formula & space group & case & method & result \\
\hline
NbP2 & C2/m & +3% biaxial strain in the (001) plane & HSE03 & calculated band gap 0.00 eV \\
Pt$_2$AuSn$_4$ & R$\bar{3}$m, rhombohedral & +3% (0001) biaxial strain & r2SCAN-L & D(E) averaged from about 0.2 eV below to about 0.2 eV above E$_F$ 0.353 states/eV per atom \\